Calculated properties

When zincblende GeC in F$\bar{4}$3m, no. 216 (-2.25% equibiaxial strain in (110), other strain components zero) is calculated with PBEsol, the electron band mass is 0.32 m₀. When Al$_2$CuCo$_2$ in I4/mmm, no. 139 is calculated with PBEsol, the formation energy per atom is -0.27 eV per atom.